{"formula": "CoIrSi4", "sg": "I41/amd", "xc": "PBEsol", "volume per atom [Å³/atom]": 13.8}
{"formula": "Ti₂NbC₂", "sg": "C2/c", "xc": "r2SCAN", "volume per atom [Å³/atom]": 12.5}